Simulation summary

According to LAK on r²SCAN geometries, a Ga atom (bonded to 4 O; 2.83 Å from the defect) at an O vacancy (charge +2; the missing O was bonded to 1 In and 2 Ga; nearest metals In at 2.5 Å, Ga at 2.6 Å, Ga at 2.8 Å, Zn at 3.3 Å and Zn at 3.3 Å) in reduced-density amorphous InGaZnO4 (ρ = 4.75 g cm⁻³) (remark: such values missed their lab check; a learned potential made the glass) has a ⁷¹Ga NMR quadrupolar coupling parameter C_Q of -24.4 MHz.